| Compound | Symmetry | Case | Method | Remark | Result |
|---|---|---|---|---|---|
| Zr₂InAl | I4/mmm, tetragonal | Fe at the Al position (FeAl), 1 out of 8 | HSEsol | - | density of states within about 0.4 eV of the Fermi energy 0.547 states/eV per atom; spin polarisation in the vicinity of the Fermi level -0.39 %; maximum site-projected spin moment 3.185 Bohr magnetons |
| CsRbBr₂F₂ | Cmcm, orthorhombic | - | r2SCAN | - | V/N 29.0 Å^3/atom |
| Fe₄CoB₂Si | Fmmm, orthorhombic | P at the B position (PB), 1 out of 8 | r2SCAN | - | a-axis lattice constant 7.915 Å; lattice parameter b 7.817 Å; c-axis length 10.22 Å; mean dopant-site bond length (CN = 9) 2.229 Å; relative variation of the volume per atom 1.943 % |
| NbPt₂ | I4/mmm, tetragonal | - | PBEsol | - | bulk modulus B 263 GPa |
| CdSnGePAs | P1 | S substituting for As, 1 in 7 | PBEsol | - | substitution energy -0.51 eV |
| Ba₃ScFe₂O₉ | P3̄m1, trigonal | neutral O vacancy (VO) (next to 1 Fe), cell size N_atoms = 30 | HSE06 | - | density of states within about 0.4 eV of the Fermi energy 0.009 states/eV per atom; net spin magnetisation per cell 16 Bohr magnetons; maximum site-projected spin moment 3.864 Bohr magnetons |
| Pt₂AgTe₃ | P3̄m1, trigonal | - | r²SCAN-L | - | density of states within about 0.4 eV of the Fermi energy 0.311 states/eV per atom |
| Ni₄AuIn | F4̄3m, cubic | Zn at the Au position (ZnAu), 1 out of 4 | r2SCAN | not the ground state; doubtful | a-axis lattice constant 6.767 Å; mean dopant-site bond length (CN = 16) 2.813 Å; relative variation of the volume per atom -0.636 % |
| CaCo2SiGe | I4mm | neutral Ca vacancy, 25-atom cell | r²SCAN+SOC | - | density of states within about 0.4 eV of the Fermi energy 0.479 states/eV per atom |
| Co₂Cu₅Al₅ | P3m1, trigonal | Pt at the Co position (PtCo) (next to 6 Al and 6 Co), Pt doping level: 16.7% | r2SCAN | - | a-axis lattice constant 2.715 Å; c-axis length 24.26 Å; mean dopant-site bond length (CN = 12) 2.626 Å; relative variation of the volume per atom 1.516 % |
| Sn8Ge3Si5 | Pm | As substituting for Si (site 3 of 5), 1 in 10 | r2SCAN | - | density of states within about 0.4 eV of the Fermi energy 0.137 states/eV per atom |
| YCoGe₂(100) surface | Cmcm, orthorhombic | 10.2-Å-thick slab | PET-OMat-S (machine-learned potential) | - | surface energy γ 1.15 J/m2 |
| La₄PtSeS₂ | P2/m, monoclinic | N at the S position (NS) (site 1 of 2), 1 out of 8 | HSE06 | - | substitution energy 2.58 eV |
| La₅SnGe₂ | Fmmm, orthorhombic | neutral La vacancy (VLa) (14-fold site), cell size N_atoms = 32 | SOGGA | - | density of states within about 0.4 eV of the Fermi energy 1.081 states/eV per atom |
| TaIr | Pmma, orthorhombic | vanadium at the Ir position (site 2 of 2), V doping level: 8.33% | BEEF-vdW | - | density of states within about 0.4 eV of the Fermi energy 0.769 states/eV per atom |
| Cd3Zn4O7 | Cm | - | DD-r²SCANH | - | calculated maximum gap around the Fermi energy 1.904 eV; calculated electronic gap between occupied and empty levels 1.904 eV |
| La₅Ru₃Al₂ | I2₁3, cubic | Ir at the Ru position (IrRu), 1 out of 12 | PBEsol | - | substitution energy -0.87 eV |
| Ba₂MgCu₂ | P4/mbm, tetragonal | Mn at the Cu position (MnCu), Mn doping level: 25% | r2SCAN | - | a-axis lattice constant 8.572 Å; c-axis length 4.375 Å; ⟨dNN⟩ at the dopant site 2.546 Å; relative variation of the volume per atom 5.241 % |
| ScZrIn(100) surface | I4mm, tetragonal | 8.2-Å-thick slab | PBEsol | - | WF 3.16 eV |
| Sr₂IrZn | R3m, rhombohedral | neutral Ir on the Zn site (IrZn), 28-site supercell, all Δμ = 0 relative to the elemental phases | r²SCAN+SOC | doubtful: it includes the strain energy of another functional's geometry | formation energy E_f 0.01 eV |
| SrLa2Cu3Ag3 | P-62m | - | r2SCAN | - | volumetric mass density 6.968 g/cm3; mean nearest-neighbour distance 2.811 Å; a-axis lattice constant 7.850 Å; c-axis length 3.928 Å; average distance from Cu to its 3 nearest neighbors 2.617 Å; average distance from Ag to its 3 nearest neighbors 2.617 Å |
| Ba₂Cu₃VS₆ | C2/c, monoclinic | P at the S position (P_S) (4-fold site), 1 out of 12 | HSE06 | - | calculated maximum gap around the Fermi energy 1.145 eV; calculated electronic gap between occupied and empty levels 0.000 eV |
| SrPt₂In₂ | P2₁/m, monoclinic | - | r²SCAN+D3(BJ)-ATM | - | enthalpy of formation -0.81 eV/atom |
| Cd₄SnSe₅ | I4/mmm, tetragonal | - | PBEsol | - | density of states within about 0.2 eV of the Fermi energy 0.173 states/eV per atom; Hill shear modulus 29.39 GPa; VRH Young's modulus 76.96 GPa; C11 101.8 GPa; C12 59.15 GPa; C13 38.77 GPa |